DFT results

Task: estimate the DFT (r2SCAN) result for MnFeGe (P-3m1, No. 164) (at 600 K).
Answer: size of cubic forces relative to harmonic forces in per cent for classical thermal motion 25, percentage of the inverse lifetime of heat-carrying phonons due to four-phonon collisions 21 and percentage of lattice thermal conductivity from wave-like tunnelling 22

Task: estimate the r2SCAN+U result for BaSr2Fe2O6 (I4/mmm, No. 139) (at 300 K).
Answer: size of cubic forces relative to harmonic forces in per cent for classical thermal motion 16, percentage of the inverse lifetime of heat-carrying phonons due to four-phonon collisions 10 and percentage of lattice thermal conductivity from wave-like tunnelling 9

Q: What does DFT (r2SCAN) give for cristobalite-type boron phosphate (at 600 K)?
A: The size of cubic forces relative to harmonic forces in per cent for classical thermal motion is 16, the percentage of the inverse lifetime of heat-carrying phonons due to four-phonon collisions is 14 and the percentage of lattice thermal conductivity from wave-like tunnelling is 2.

Task: estimate the r2SCAN+rVV10 result for lutetium oxybromide (P4/nmm, No. 129) (at 300 K).
Answer: size of cubic forces relative to harmonic forces in per cent for classical thermal motion 14, percentage of the inverse lifetime of heat-carrying phonons due to four-phonon collisions 14 and percentage of lattice thermal conductivity from wave-like tunnelling 2

Task: estimate the DFT (r2SCAN) result for tetragonal pentatantalum trisilicide (at 300 K).
Answer: size of cubic forces relative to harmonic forces in per cent for classical thermal motion 10, percentage of the inverse lifetime of heat-carrying phonons due to four-phonon collisions 12 and percentage of lattice thermal conductivity from wave-like tunnelling 0.00

Q: What does DFT (r2SCAN) give for Ba2La4CuPtO10 (Cmmm, No. 65) (at 600 K)?
A: The size of cubic forces relative to harmonic forces in per cent for classical thermal motion is 22, the percentage of the inverse lifetime of heat-carrying phonons due to four-phonon collisions is 18 and the percentage of lattice thermal conductivity from wave-like tunnelling is 40.

Task: estimate the r2SCAN+U+rVV10 result for MgNi3F8 (R-3m) (at 600 K).
Answer: size of cubic forces relative to harmonic forces in per cent for classical thermal motion 29, percentage of the inverse lifetime of heat-carrying phonons due to four-phonon collisions 15 and percentage of lattice thermal conductivity from wave-like tunnelling 11

Task: estimate the DFT (r2SCAN) result for tellurium trioxide (Pnna, No. 52) (at 300 K).
Answer: size of cubic forces relative to harmonic forces in per cent for classical thermal motion 13, percentage of the inverse lifetime of heat-carrying phonons due to four-phonon collisions 7 and percentage of lattice thermal conductivity from wave-like tunnelling 1

Q: What does DFT (r2SCAN) give for ZnInPS (R3m, No. 160) (at 600 K)?
A: The size of cubic forces relative to harmonic forces in per cent for classical thermal motion is 27, the percentage of the inverse lifetime of heat-carrying phonons due to four-phonon collisions is 25 and the percentage of lattice thermal conductivity from wave-like tunnelling is 2.

Task: estimate the DFT (r2SCAN) result for Pd3S (Cmcm) (at 300 K).
Answer: size of cubic forces relative to harmonic forces in per cent for classical thermal motion 23, percentage of the inverse lifetime of heat-carrying phonons due to four-phonon collisions 11 and percentage of lattice thermal conductivity from wave-like tunnelling 7

Task: estimate the r2SCAN+U result for La4FeGa3O12 (P-1) (at 600 K).
Answer: size of cubic forces relative to harmonic forces in per cent for classical thermal motion 20, percentage of the inverse lifetime of heat-carrying phonons due to four-phonon collisions 12 and percentage of lattice thermal conductivity from wave-like tunnelling 32

Task: estimate the r2SCAN+U result for CaCu3Fe2Sb2O12 (Pn-3, No. 201) (at 300 K).
Answer: size of cubic forces relative to harmonic forces in per cent for classical thermal motion 15, percentage of the inverse lifetime of heat-carrying phonons due to four-phonon collisions 6 and percentage of lattice thermal conductivity from wave-like tunnelling 9

Task: estimate the DFT (r2SCAN) result for ilmenite-type zinc metastannate (at 600 K).
Answer: size of cubic forces relative to harmonic forces in per cent for classical thermal motion 21, percentage of the inverse lifetime of heat-carrying phonons due to four-phonon collisions 20 and percentage of lattice thermal conductivity from wave-like tunnelling 15

Task: estimate the r2SCAN+rVV10 result for HgCdSe2 (Pmn21) (at 300 K).
Answer: size of cubic forces relative to harmonic forces in per cent for classical thermal motion 27, percentage of the inverse lifetime of heat-carrying phonons due to four-phonon collisions 44 and percentage of lattice thermal conductivity from wave-like tunnelling 17

Task: estimate the DFT (r2SCAN) result for Mn2WSe4 (P1, No. 1) (at 600 K).
Answer: size of cubic forces relative to harmonic forces in per cent for classical thermal motion 27, percentage of the inverse lifetime of heat-carrying phonons due to four-phonon collisions 6 and percentage of lattice thermal conductivity from wave-like tunnelling 9

Task: estimate the DFT (r2SCAN) result for Eu2(CN2)Cl2 (C2/m, No. 12) (at 600 K).
Answer: size of cubic forces relative to harmonic forces in per cent for classical thermal motion 25, percentage of the inverse lifetime of heat-carrying phonons due to four-phonon collisions 17 and percentage of lattice thermal conductivity from wave-like tunnelling 10